First-principles data

an O vacancy near the interface of GeO2 on Ge(001) (4.9 Å into the amorphous GeO2 from interface 2, at a site bonded to 2 Ge) was studied in r²SCAN (remark: one site in one model; a metastable level in HSE06; the same calculation in HSE06 missed its lab check), where its E<sub>t</sub> − E<sub>v</sub> (-1/-2), Ge equals 0.08 eV.

Within r²SCAN, a Ge dangling bond with three Ge back-bonds in the near-interface region of Ge(001) covered by Al<sub>2</sub>O<sub>3</sub> (d = 0.5 Å into Ge, interface 2: lower Ge(001)/Al<sub>2</sub>O<sub>3</sub>) (remark: one site in one model; one charge is only metastable; the same calculation in HSE06 failed its lab check on Si and SiC) is found to have an E<sub>t</sub> − E<sub>v</sub> (0/-1), Ge of -0.12 eV.

a Ge dangling bond (backed by three Ge) near the interface of SiO2 on Ge(001) (0.7 Å into the Ge from interface 1) was studied in HISS (remark: one site in one model; one charge is only metastable; the same calculation in HSE06 failed its lab check on Si and SiC), where its E<sub>t</sub> − E<sub>v</sub> (+1/0), Ge equals -0.33 eV.